BaMg₂Ag₄ (#139) by DFT-r2SCAN -> nearest-neighbour spacing d(Ag–Ag) 2.81 angstrom, nearest-neighbour spacing d(Mg–Mg) 2.90 angstrom, minimum Ba–Ag interatomic distance 3.21 angstrom
RbCuMgTe2 (Cmme) by r2SCAN+rVV10 -> minimum Cu–Te interatomic distance 2.43 angstrom, minimum Mg–Te interatomic distance 2.82 angstrom, minimum Rb–Te interatomic distance 3.76 angstrom
ordered Hf₀.₅Ti₁.₅BiAs (#156) by DFT-r2SCAN -> minimum Ti–As interatomic distance 2.55 angstrom, minimum Hf–As interatomic distance 2.64 angstrom, minimum Ti–Bi interatomic distance 2.90 angstrom
La₂PdInO₆ (#14) by DFT-r2SCAN -> minimum Pd–O interatomic distance 2.04 angstrom, minimum In–O interatomic distance 2.10 angstrom, minimum La–O interatomic distance 2.40 angstrom
Na₂SrInF₈ (#47) by DFT-r2SCAN -> minimum In–F interatomic distance 2.11 angstrom, nearest-neighbour spacing d(F–F) 2.31 angstrom, minimum Na–F interatomic distance 2.35 angstrom, minimum Sr–F interatomic distance 2.44 angstrom
ordered PaTe₀.₅S₀.₅ (#166) by DFT-r2SCAN -> minimum Pa–S interatomic distance 2.72 angstrom, minimum Pa–Te interatomic distance 3.15 angstrom
Sr₂Ni₄ZnSb₃ (#115) by DFT-r2SCAN -> minimum Ni–Sb interatomic distance 2.51 angstrom, minimum Ni–Zn interatomic distance 2.51 angstrom, minimum Sr–Ni interatomic distance 3.33 angstrom
La₄Mg₃Ir₂ (#10) by DFT-r2SCAN -> minimum La–Ir interatomic distance 2.80 angstrom, minimum Mg–Ir interatomic distance 3.00 angstrom
La₄Al₂O₉ (#14) by DFT-r2SCAN -> minimum Al–O interatomic distance 1.74 angstrom, minimum La–O interatomic distance 2.33 angstrom
ReO₃Cl (#14) by r2SCAN+rVV10 -> minimum Re–O interatomic distance 1.70 angstrom, minimum Re–Cl interatomic distance 2.22 angstrom
Pt₂Cu₃Zn₈ (#12) by DFT-r2SCAN -> nearest-neighbour spacing d(Cu–Cu) 2.40 angstrom, minimum Pt–Zn interatomic distance 2.45 angstrom, nearest-neighbour spacing d(Zn–Zn) 2.45 angstrom, minimum Cu–Zn interatomic distance 2.46 angstrom
La₂MgGa₇ (#115) by DFT-r2SCAN -> nearest-neighbour spacing d(Ga–Ga) 2.48 angstrom, minimum Mg–Ga interatomic distance 2.68 angstrom, minimum La–Ga interatomic distance 3.33 angstrom
CsAgP₂O₆ (#14) by DFT-r2SCAN -> minimum P–O interatomic distance 1.49 angstrom, minimum Ag–O interatomic distance 2.32 angstrom, minimum Cs–O interatomic distance 3.01 angstrom
ZrPd₄Pt₃ (#71) by DFT-r2SCAN -> minimum Pd–Pt interatomic distance 2.77 angstrom, nearest-neighbour spacing d(Pt–Pt) 2.77 angstrom, nearest-neighbour spacing d(Pd–Pd) 2.78 angstrom, minimum Zr–Pd interatomic distance 2.79 angstrom
CaLaNi4Sn2 (P-6m2) by DFT-r2SCAN -> minimum Ni–Sn interatomic distance 2.53 angstrom, minimum La–Ni interatomic distance 2.80 angstrom, minimum Ca–Ni interatomic distance 2.85 angstrom
Rb2Na3CuAs2 (P63/mmc) by r2SCAN+rVV10 -> minimum Cu–As interatomic distance 2.26 angstrom, minimum Na–Cu interatomic distance 3.01 angstrom, minimum Na–As interatomic distance 3.05 angstrom, minimum Rb–As interatomic distance 3.42 angstrom